DFT results

| Compound | Space group | System | Method | Frequency below which heat is carried in 100 nm grains (50%) [cm-1] | Frequency below which heat is carried in 100 nm grains (90%) [cm-1] |
|---|---|---|---|---|---|
| YMoN3 | C2/c | T/K = 600 | r²SCAN | 72 | 231 |
| CdBeTe2 | Pna21 | at 600 K | r2SCAN+rVV10 | 36 | 114 |
| ordered Mg2Ge0.5Si0.5 | R-3m | T/K = 600 | r²SCAN | 104 | 230 |
| NaNdO2 | I41/amd | T/K = 600 | r²SCAN | 79 | 312 |
| ZnSnF6 | R-3 | T/K = 300 | r²SCAN | 67 | 163 |
| AlSiP | R3m | T/K = 600 | r²SCAN | 147 | 259 |
| Mg3Ga2Se6 | R3 | T/K = 300 | r2SCAN+rVV10 | 43 | 108 |
| CaMg2Ga2N4 | Cm | T/K = 300 | r²SCAN | 107 | 291 |